Computed values

r²SCAN on HSE06 geometries run on m-hafnium(IV) oxide, N(O) center, charge +2, spin 1/2, on the O site with 3 Hf at a mean 2.08 Å, about C1 symmetry, nucleus: Hf with 7 O at 2.05 to 2.27 Å, 3.1 Å from the atom with the most spin (remark: the isotropic part lacks core polarization) finished: isotropic ¹⁷⁷Hf hyperfine coupling a = 18.1 MHz, axial ¹⁷⁷Hf hyperfine coupling b (A∥ = a + 2b) = 1.51 MHz